Calculated properties

α-cristobalite SiO2(101) with 4.9 Si-CH3 per nm², etch step (*O)3Si(CH3) + H2O(g) → (*O)3Si(OH) + CH4(g) (H2O replacing CH3), in-plane cell area of 1.63 nm² / HSE06-D3(BJ)//r²SCAN+rVV10 with a CCSD(T) cluster correction (remark: not checked against measurements) / binding energy of the reactant to the surface (negative if bound) -0.30 eV / energy of reaction for infinitely separated reactants and products -1.18 eV / final-state energy relative to the separated reactants (products still adsorbed) -1.28 eV / desorption energy E_des of the volatile product 0.10 eV